Simulation summary

Crystal	Space group	Case	Functional	Electron affinity (EA) [eV]	lab value
zinc-blende AlAs	F-43m	(110) surface, 6.1 Å film	PBE	5.01	AlAs (zincblende, F-43m): electron affinity = 3.5 eV (298 K)